Computed values

Crystal	Symmetry	Functional	ΔHf [eV/atom]
TaNbW4Mo2	P-4m2	DFT (r2SCAN)	-0.10